Simulation summary

Q: What does r2SCAN+rVV10 give for Ag6GeO8Se (space group I41/amd, no. 141)?
A: The shear modulus is 24 GPa and the Young's modulus is 65 GPa.

Task: estimate the r2SCAN meta-GGA result for Be3V2Si (space group R-3m, no. 166).
Answer: volume 10 Å³ per atom

Q: What does r2SCAN+rVV10 give for MgAs2P2 (space group P41212, no. 92)?
A: The magnetic moment is 0.0 μB per atom.

Q: What does r2SCAN+D4 give for NbSI3 (space group Pna21)?
A: The bulk modulus is 11 GPa.